At the DFT (r2SCAN) level, an Co atom inserted into amorphous MgSiO3 (for q = 0, averaged over cells with only the lowest-energy site of each counted) (remark: this method missed its lab check; a learned potential made the glass) shows a minimum interatomic distance to Co of 1.92 angstrom.
At the DFT-PBEsol level, Co on Ag's site at the 1/2⟨110⟩ edge dislocation in silver [Fm-3m, no. 225] (slip vector 1/2⟨110⟩ on (111), line sense along ⟨112⟩, one defect per 9.9 Å of dislocation length) shows a distance between Co and its closest neighboring atom at the core of 2.65 angstrom, a Löwdin atomic charge of Co at the dislocation core of 0.12 e, a local magnetic moment of Co at the dislocation core (Hirshfeld partitioning) of 1.63 Bohr magnetons, a distance of the lowest-energy site from the dislocation core centre of 5.5 angstrom and a percentage excess in Voronoi volume at its preferred site in the pristine core of -2.0 %.
According to DFT (r2SCAN), an extra Co atom in amorphous Y2O3 (charge +2, mean over cells' lowest sites) (remark: this method missed its lab check; a learned potential made the glass) has a minimum interatomic distance to Co of 1.83 angstrom.